First-principles data

Crystal & Symmetry & System & Theory & Lattice constant a [Å] & Lattice constant b [Å] & Lattice constant c [Å] & Density [g/cm³] & Mean distance to the nearest neighbour [Å] & Shortest distance from Te to its first shell of neighbours [Å] \\
\hline
monoclinic Ga$_{4}$TeSe$_{3}$ & P2/m & +4.5% biaxial strain in the (001) plane & r2SCAN+D3(BJ) & 6.921 & 4.017 & 15.95 & 4.819 & 2.495 & 2.662 \\